First-principles data

amorphous HfO₂ surface with an OH density of 6.7 nm⁻², reaction O-H* + Hf(OtBu)4 → O-Hf(OtBu)3* + tBuOH (Hf(OtBu)4 = tetrakis(tert-butoxo)hafnium) at a full inhibitor layer of acetylacetone (enol) (bound by Hacac + OH* → C5H7O2* + H2O; 3.3 per nm²), less one molecule per cell,, 1.19 nm² periodic slab model / r2SCAN+rVV10 (remark: a surface atom is drawn up, over an unknown barrier; an unconfirmed saddle; one patch of a glass that a learned potential made) / q_Bader of the reacting H atom at the transition state: 0.61 e / q_Bader of the reacting Hf atom at the transition state: 2.69 e
amorphous TiO₂ surface with an OH density of 4.1 nm⁻², reaction O-H* + Hf(MeCp)2Me(OMe) → O-Hf(MeCp)2Me* + MeOH (Hf(MeCp)2Me(OMe) = methoxo(methyl)bis(methylcyclopentadienyl)hafnium), 1.46 nm² periodic slab model / r2SCAN+rVV10 (remark: one patch of a glass that a learned potential made) / q_Bader of the reacting H atom at the transition state: 0.64 e / q_Bader of the reacting Hf atom at the transition state: 2.28 e
Mo native oxide, modeled as a-MoO₃ with 4.1 OH/nm², reaction O-H* + HfCpCl3 → O-Hf(C5H5)Cl2* + HCl (HfCpCl3 = trichloro(cyclopentadienyl)hafnium), 1.46 nm² periodic slab model / r2SCAN+rVV10 (remark: one patch of a glass that a learned potential made) / q_Bader of the reacting H atom at the transition state: 0.40 e / q_Bader of the reacting Hf atom at the transition state: 2.44 e / q_Bader of the reacting Cl atom at the transition state: -0.36 e
O-terminated TiN(111) with 1 ML O on the sites of the next N layer and H on 1/3 of the O atoms, reaction O-H* + Mo(cht)(CO)3 → O-Mo(CO)3(cht·H)* (Mo(cht)(CO)3 = tricarbonyl(cycloheptatriene)molybdenum), 0.93 nm² periodic slab model / r2SCAN+rVV10 (remark: crowded by its periodic images) / q_Bader of the reacting H atom at the transition state: 0.46 e / q_Bader of the reacting Mo atom at the transition state: 1.38 e / q_Bader of the reacting C atom at the transition state: -0.22 e
hydroxylated monoclinic ZrO2(001), with 7.5 bridging OH per nm², reaction O-H* + Hf(NEtMe)4 → O-Hf(NEtMe)3* + HNEtMe (first ligand exchange), computational cell spanning 1.07 nm^2 / r2SCAN+rVV10 (remark: crowded by its periodic images; charges from the smooth valence density) / Bader partial charge q of the H reaction center in the transition state: 0.59 e / Bader partial charge q of the Hf reaction center in the transition state: 2.44 e / Bader partial charge q of the N reaction center in the transition state: -1.25 e
amorphous InGaZnO₄ surface with an OH density of 6.9 nm⁻², reaction O-H* + O-AlMeCl* → (O)2AlCl* + CH4 (later ligand exchange; following O-H* + AlMe2Cl → O-AlMeCl* + CH4; the grafted Al is bonded to one O and one OH of the surface), 1.16 nm² simulation cell / r2SCAN+rVV10 (remark: one patch of a glass that a learned potential made) / Bader charge of reacting H (TS): 0.42 e / Bader charge of reacting O (TS): -1.43 e / Bader charge of reacting Al (TS): 2.52 e / Bader charge of reacting C (TS): -0.61 e
hydroxylated alpha-Al₂O₃ (0001) surface with 15.3 bridging OH groups per square nanometre, reaction O-H* + AlMe3 → O-AlMe2* + CH4 (first ligand exchange), 1.37 nm² simulation cell / r2SCAN+rVV10 / Bader charge of reacting H (TS): 0.49 e / Bader charge of reacting Al (TS): 2.47 e / Bader charge of reacting C (TS): -0.57 e
amorphous SiO2 with 4.1 OH per nm², reaction O-H* + RuO4 → O-RuO3(OH)* at a full inhibitor layer of pivalic acid (bound by tBuCOOH + OH* → C5H9O2* + H2O; 2.8 per nm²), 1.45 nm² cell / r2SCAN+rVV10 (remark: one patch of a glass that a learned potential made; the slab has a lower form) / q_Bader of the reacting H atom at the transition state: 0.65 e / q_Bader of the reacting Ru atom at the transition state: 2.43 e
hydroxylated β-Ga2O3(010), with 5.8 terminal OH and 5.8 bridging OH per nm², reaction O-H* + MgCp2 → O-Mg(C5H5)* + CpH (first ligand exchange), 1.37 nm² cell / r2SCAN+rVV10 / Bader charge of reacting H (TS): 0.45 e / Bader charge of reacting Mg (TS): 1.75 e
MgO(111) hydroxylated to 13.1 bridging OH per nm², reaction OH* + CF3COOH → O2CCF3* + H2O (surface group's replacement), 0.91 nm² simulation cell / r2SCAN+rVV10 (remark: the saddle covers only a later part of the step; the saddle may be that of another motion) / Bader charge of reacting H (TS): 0.58 e
Ru(0001) (clean surface), reaction [C6H5N]H* + Ta(NMe2)5 → [C6H5N]Ta(NMe2)4* + HNMe2 (Ta(NMe2)5 = pentakis(dimethylamido)tantalum) at a full inhibitor layer of aniline (bound by aniline → C6H6N* + ½ H2; 1.9 per nm²), less one molecule per cell,, 1.57 nm² periodic slab model / r2SCAN+rVV10 / q_Bader of the reacting H atom at the transition state: 0.46 e / q_Bader of the reacting Ta atom at the transition state: 2.69 e
Cu2O(100) with 5.6 bridging OH per nm² (a model of copper's native oxide), reaction C5H7O2* + H* → Hacac at a full inhibitor layer of acetylacetone (enol) (bound by Hacac + OH* → C5H7O2* + H2O; 2.8 per nm²), 1.43 nm² cell / r2SCAN+rVV10 (remark: the saddle may be that of another motion) / q_Bader of the reacting H atom at the transition state: 0.61 e
Mo(110) (clean surface), reaction Hhfac → hfac* + H* (by O-H scission; Hhfac = hexafluoroacetylacetone (enol)), 1.12 nm² periodic slab model / r2SCAN+rVV10 / q_Bader of the reacting H atom at the transition state: 0.14 e
amorphous Si3N4 with 4.3 NH2 and 4.3 NH per nm², reaction N-H* + HfCp(NMe2)3 → N-Hf(C5H5)(NMe2)2* + HNMe2 (HfCp(NMe2)3 = (cyclopentadienyl)tris(dimethylamido)hafnium) at a full inhibitor layer of CF3COOH (bound by CF3COOH + NH2* → C2O2F3* + NH3; 3.4 per nm²), less one molecule per cell,, 1.16 nm² cell / r2SCAN+rVV10 (remark: an unconfirmed saddle; one patch of a glass that a learned potential made; the slab has a lower form) / q_Bader of the reacting H atom at the transition state: 0.43 e / q_Bader of the reacting Hf atom at the transition state: 2.39 e
bare W(110), reaction nPrCOOH → C4H7O* + O* + H* (in which further bonds part too; nPrCOOH = butanoic acid), 1.13 nm² cell / r2SCAN+rVV10 / q_Bader of the reacting H atom at the transition state: 0.18 e
wurtzite CoO(0001) with 5.7 bridging OH per nm² (a model of cobalt's native oxide), reaction O-H* + Hf(OiPr)4 → O-Hf(OiPr)3* + iPrOH (Hf(OiPr)4 = tetraisopropoxohafnium), 1.40 nm² cell / r2SCAN+rVV10 / q_Bader of the reacting H atom at the transition state: 0.62 e / q_Bader of the reacting Hf atom at the transition state: 2.72 e
OH-covered wurtzite ZnO(0001) with 5.6 bridging OH groups per nm², reaction O-H* + SiH3(NiPr2) → O-SiH3* + HNiPr2 (first ligand exchange), 1.08 nm² simulation cell / r2SCAN+rVV10 (remark: the polar slab has an unscreened field) / Bader charge of reacting H (TS): 0.56 e / Bader charge of reacting Si (TS): 2.95 e / Bader charge of reacting N (TS): -1.32 e
amorphous WO₃ with 4.1 × 10¹⁴ OH/cm² (model of W native oxide), reaction O-H* + HfCl4 → O-HfCl3* + HCl at a full inhibitor layer of acetic acid (bound by AcOH + OH* → C2H3O2* + H2O; 3.4 per nm²), less one molecule per cell,, 1.46 nm² periodic slab model / r2SCAN+rVV10 (remark: one patch of a glass that a learned potential made) / q_Bader of the reacting H atom at the transition state: 0.42 e / q_Bader of the reacting Hf atom at the transition state: 2.56 e / q_Bader of the reacting Cl atom at the transition state: -0.39 e
clean copper (111) surface, reaction Et* → CH2=CH2* + H* (ligand's decomposition on a metal; following C2H6 → Et* + H), 0.88 nm² simulation cell / r2SCAN+rVV10 / Bader charge of reacting H (TS): -0.15 e
4H-SiC(0001):H (one Si–H bond per topmost Si), reaction Si-H* + SiMe3(NMe2) → Si-NMe2* + SiHMe3 (SiMe3(NMe2) = (dimethylamino)trimethylsilane), 0.98 nm² periodic slab model / r2SCAN+rVV10 (remark: on the hexagonally stacked one of this polytype's two terraces) / q_Bader of the reacting H atom at the transition state: -0.63 e / q_Bader of the reacting N atom at the transition state: -1.51 e
hydroxylated hexagonal La2O3(0001), with 10.0 OH per nm², reaction O-H* + AlMe2Cl → O-AlMeCl* + CH4 (first ligand exchange), 1.20 nm² cell / r2SCAN+rVV10 / Bader charge of reacting H (TS): 0.50 e / Bader charge of reacting Al (TS): 2.48 e / Bader charge of reacting C (TS): -0.55 e
amorphous Ta₂O₅ surface with an OH density of 4.7 nm⁻², reaction O-H* + Zr(NMe2)4 → O-Zr(NMe2)3* + HNMe2 (first ligand exchange), 1.27 nm² simulation cell / r2SCAN+rVV10 (remark: one patch of a glass that a learned potential made) / Bader charge of reacting H (TS): 0.60 e / Bader charge of reacting Zr (TS): 2.43 e / Bader charge of reacting N (TS): -1.21 e
otherwise H-covered AlN(0001), reaction NH2* + H* → NH3(g) (recombinative desorption) at two neighbouring top atoms (Al-NH2 and Al-H), H on three top atoms in four, 1.00 nm² cell / r2SCAN+rVV10 (remark: the surface rearranged as it relaxed; charges from the smooth valence density) / Bader partial charge q of the H reaction center in the transition state: -0.24 e / Bader partial charge q of the N reaction center in the transition state: -1.51 e